First-principles data

- bare (101)-oriented anatase TiO2 surface, etch step F2(g) → F (on 1 O) + F (on 1 Ti) (F2 breaking its F-F bond), periodic slab with a lateral area of 1.16 nm²: r2SCAN+rVV10 (remark: charges from the smooth valence density) total Bader charge of the atoms that came from the gas (at the transition state) -0.09 e, total Bader charge of the atoms that came from the gas (with the products adsorbed) -0.76 e
- bare AlAs(110), reaction Zn(C2H5)2(g) → ZnC2H5* + C2H5* (dissociative adsorption; ZnC2H5 goes to the As atom and C2H5 to the Al atom) at two bonded surface atoms (bare Al and bare As), periodic cell with a 1.36 nm² cross section: r2SCAN+rVV10 (remark: charges from the smooth valence density) total Bader charge of the atoms that came from the gas (with the products adsorbed) -0.39 e
- clean monoclinic HfO2 (-111) surface, reaction ZnEt2 → ZnEt* + Et* (dissociative adsorption), periodic cell with a 1.31 nm² cross section: r2SCAN+rVV10 (remark: charges from the smooth valence density) total Bader charge of the atoms that came from the gas (at the transition state) 0.08 e, total Bader charge of the atoms that came from the gas (with the products adsorbed) 0.09 e
- bare AlN(10-10), reaction Zn(C2H5)2(g) → ZnC2H5* + C2H5* (dissociative adsorption; ZnC2H5 goes to the N atom and C2H5 to the Al atom) at two bonded surface atoms (bare Al and bare N), periodic cell with a 1.23 nm² cross section: r2SCAN+rVV10 (remark: charges from the smooth valence density) total Bader charge of the atoms that came from the gas (with the products adsorbed) -0.24 e